Simulation summary

The band of the Si-O stretch of O bonded to Mo and Si (mixed with the symmetric Mo-O stretch of O bonded to Mo; Mo-O stretch of O bonded to Mo and Si; one mode per cell) at the reacting site after the step O-SiMe3* + MoO2Cl2 → O-MoO2Cl* + SiMe3Cl (earlier: SiMe3(NMe2) binds at O-H and loses NMe2 as HNMe2) on hydroxylated α-cristobalite SiO$_2$(101) (single silanols, 4.9 OH/nm²) (cell area 1.6 nm²) was studied in r2SCAN+rVV10 (remark: not checked against measurements; the product may have lower forms), where its infrared intensity per cell for polarization perpendicular to the surface equals 280 km/mol.